Calculated properties

Calculations on a-SbSeS (atomic ratio Sb:Se:S = 17:73:10) with r2SCAN with HSE06's shift yield a calculated Tauc gap of 1.544 eV and a refractive index at 1550 nm of 2.746.
With r2SCAN with HSE06's shift, we obtain for a-SbTe (atomic ratio Sb:Te = 17:83) a calculated Tauc gap of 0.707 eV and a refractive index at 1550 nm of 4.771.
Calculations on amorphous Ge6Se57Te37 with r2SCAN with HSE06's shift yield a calculated Tauc gap of 1.022 eV.
Calculations on amorphous Ge49Te33Se18 with r2SCAN with HSE06's shift (remark: a learned potential made the glass; this method failed a lab check: Tauc gap, between like materials) yield a calculated Tauc gap of 0.430 eV.
Calculations on amorphous In17Te83 with r2SCAN with HSE06's shift yield a calculated Tauc gap of 0.777 eV.
Calculations on a-Si–Al–La–O–N (19.4 at.% Si, 12.7 at.% Al, 5.2 at.% La, 56.4 at.% O and 6.3 at.% N) with r2SCAN+U with HSE06's shift (remark: a learned potential made the glass) yield a calculated Tauc gap of 5.826 eV and a refractive index at 633 nm of 1.678.
With r2SCAN+U with HSE06's shift, we obtain for amorphous Si42La34Al24 oxide (remark: a learned potential made the glass) a calculated Tauc gap of 6.135 eV and a refractive index at 633 nm of 1.742.
Calculations on a-AsSbTeSe (atomic ratio As:Sb:Te:Se = 21:16:13:50) with r2SCAN with HSE06's shift yield a calculated Tauc gap of 1.375 eV and a refractive index at 1550 nm of 3.038.
With r2SCAN with HSE06's shift, we obtain for a-SbTe (atomic ratio Sb:Te = 15:85) a calculated Tauc gap of 0.709 eV and a refractive index at 1550 nm of 4.721.
With r2SCAN+U with HSE06's shift, we obtain for a-Si–Al–La–O (14.8 at.% Si, 13.3 at.% Al, 8.9 at.% La and 63 at.% O) (remark: a learned potential made the glass) a calculated Tauc gap of 6.205 eV and a refractive index at 633 nm of 1.712.
With r2SCAN with HSE06's shift, we obtain for amorphous Sb50Ge13Te20Se17 (remark: a learned potential made the glass; this method failed a lab check: Tauc gap, between like materials) a calculated Tauc gap of 0.400 eV.
With r2SCAN with HSE06's shift, we obtain for amorphous Ge7Se69Te24 a calculated Tauc gap of 1.243 eV.
Calculations on a-Si–La–K–O (27.6 at.% Si, 4.7 at.% La, 3.6 at.% K and 64.1 at.% O) with r2SCAN+U with HSE06's shift (remark: a learned potential made the glass) yield a calculated Tauc gap of 6.654 eV and a refractive index at 633 nm of 1.545.
Calculations on a-InTeSe (atomic ratio In:Te:Se = 6:76:18) with r2SCAN with HSE06's shift yield a calculated Tauc gap of 0.625 eV.
Calculations on a-SbSe (atomic ratio Sb:Se = 35:65) with r2SCAN with HSE06's shift yield a calculated Tauc gap of 1.497 eV and a refractive index at 1550 nm of 3.085.
With r2SCAN+U with HSE06's shift, we obtain for a-Si–Ca–La–O–N (21.9 at.% Si, 14.2 at.% Ca, 4.5 at.% La, 49.4 at.% O and 10.1 at.% N) (remark: a learned potential made the glass) a calculated Tauc gap of 5.266 eV and a refractive index at 633 nm of 1.768.
Calculations on a-Al–La–Ca–O (32.3 at.% Al, 6.1 at.% La, 2 at.% Ca and 59.6 at.% O) with r2SCAN+U with HSE06's shift (remark: a learned potential made the glass) yield a calculated Tauc gap of 5.828 eV and a refractive index at 633 nm of 1.752.
With r2SCAN+U with HSE06's shift, we obtain for a-Si–La–Mg–O (19.7 at.% Si, 14.3 at.% La, 2.6 at.% Mg and 63.4 at.% O) (remark: a learned potential made the glass) a calculated Tauc gap of 6.154 eV and a refractive index at 633 nm of 1.771.
With r2SCAN with HSE06's shift, we obtain for a-GeSbTe (atomic ratio Ge:Sb:Te = 28:40:32) (remark: a learned potential made the glass; this method failed a lab check: Tauc gap, between like materials) a calculated Tauc gap of 0.205 eV.
Calculations on a-GeTeSe (atomic ratio Ge:Te:Se = 48:15:37) with r2SCAN with HSE06's shift (remark: a learned potential made the glass; this method failed a lab check: Tauc gap, between like materials) yield a calculated Tauc gap of 0.617 eV.
With r2SCAN with HSE06's shift, we obtain for amorphous Ga9Se91 a calculated Tauc gap of 1.432 eV.
With r2SCAN+U with HSE06's shift, we obtain for amorphous Si94La6 oxide (remark: a learned potential made the glass) a calculated Tauc gap of 6.949 eV and a refractive index at 633 nm of 1.476.
With r2SCAN+U with HSE06's shift, we obtain for a-Si–Y–La–O (18.2 at.% Si, 10.5 at.% Y, 7.6 at.% La and 63.6 at.% O) (remark: a learned potential made the glass) a calculated Tauc gap of 6.261 eV and a refractive index at 633 nm of 1.778.
With r2SCAN+U with HSE06's shift, we obtain for a-Si–La–Al–O (14.8 at.% Si, 13.7 at.% La, 8.5 at.% Al and 63 at.% O) (remark: a learned potential made the glass) a calculated Tauc gap of 5.975 eV and a refractive index at 633 nm of 1.760.
With r2SCAN with HSE06's shift, we obtain for a-GeSbTeSe (atomic ratio Ge:Sb:Te:Se = 28:31:26:15) (remark: a learned potential made the glass; this method failed a lab check: Tauc gap, between like materials) a calculated Tauc gap of 0.499 eV.
Calculations on amorphous Ge40Sb8Te52 with r2SCAN with HSE06's shift (remark: a learned potential made the glass; this method failed a lab check: Tauc gap, between like materials) yield a calculated Tauc gap of 0.513 eV.
With r2SCAN with HSE06's shift, we obtain for a-SbSeS (atomic ratio Sb:Se:S = 15:54:31) a calculated Tauc gap of 1.626 eV and a refractive index at 1550 nm of 2.616.
Calculations on amorphous In13Se87 with r2SCAN with HSE06's shift yield a calculated Tauc gap of 1.508 eV and a refractive index at 1550 nm of 2.683.
With r2SCAN with HSE06's shift, we obtain for a-GeSbSeS (atomic ratio Ge:Sb:Se:S = 5:20:58:17) a calculated Tauc gap of 1.606 eV and a refractive index at 1550 nm of 2.720.
With r2SCAN+U with HSE06's shift, we obtain for amorphous Al70La30 oxide (remark: a learned potential made the glass) a calculated Tauc gap of 5.625 eV and a refractive index at 633 nm of 1.808.
With r2SCAN with HSE06's shift, we obtain for a-InTe (atomic ratio In:Te = 11:89) a calculated Tauc gap of 0.676 eV.
With r2SCAN with HSE06's shift, we obtain for amorphous In14Te86 a calculated Tauc gap of 0.760 eV and a refractive index at 1550 nm of 4.240.